Calculated properties

alpha-AlF3 (space group R-3c), S on F's site by hybrid DFT (HSE06) => distance from the S atom to its nearest neighbour, F (charge +3) 1.62 Å, displacement of the S atom from the lattice site (charge +3) 1.49 Å